Computed values

| compound | space group | theory | result |
|---|---|---|---|
| orthorhombic lutetium tritelluride | Cmcm, no. 63 | r²SCAN+rVV10 | field gradient Vzz (Lu) -3.30 ×10²¹ V/m²; field gradient's asymmetry (Lu) 0.18; quadrupole coupling size (Lu) 278 MHz; highest NQR line (Lu) 59.4 MHz |
| trigonal TiVBr6 | P-31m, no. 162 | r²SCAN+U+rVV10 | field gradient Vzz (Ti) -2.20 ×10²¹ V/m²; field gradient's asymmetry (Ti) 0.00; quadrupole coupling size (Ti) 13.1 MHz; highest NQR line (Ti) 2.81 MHz; field gradient Vzz (V) 0.92 ×10²¹ V/m²; field gradient's asymmetry (V) 0.00 |
| rhombohedral CaScZn17 | R3m, no. 160 | DFT (r2SCAN) | field gradient Vzz (Ca) 0.17 ×10²¹ V/m²; field gradient's asymmetry (Ca) 0.00; quadrupole coupling size (Ca) 0.171 MHz; highest NQR line (Ca) 0.037 MHz; field gradient Vzz (Sc) -0.13 ×10²¹ V/m²; field gradient's asymmetry (Sc) 0.00 |
| tetragonal Y2Ir4InSn3 | P-4m2, no. 115 | DFT (r2SCAN) | field gradient Vzz (Y) 3.35 ×10²¹ V/m²; field gradient's asymmetry (Y) 0.11; field gradient Vzz (In) -5.49 ×10²¹ V/m²; field gradient's asymmetry (In) 0.00; quadrupole coupling size (In) 102 MHz; highest NQR line (In) 17.1 MHz |